DFT results

Compound; Symmetry; System; Functional; Remark; Result
rhombohedral AgCrSeTe; R3m, #160; +1.5% biaxial strain parallel to (0001); DFT-PBEsol; -; "near-Fermi-level density of states (DOS, window half-width ≈ 0.2 eV) 0.454 states/eV per atom; avg. Fermi velocity v_F 3.529 10⁵ m/s; spin polarization ratio near the Fermi energy 98.74 %; maximum local spin moment 2.913 μB; strain energy 2.508 meV atom⁻¹; mean in-plane stress σ_∥ (positive = tensile) 1.067 GPa"
orthorhombic Pb2ScNbO6; Pmm2, #25; -; r2SCAN+rVV10; doubtful; CBM effective mass 0.97 m_e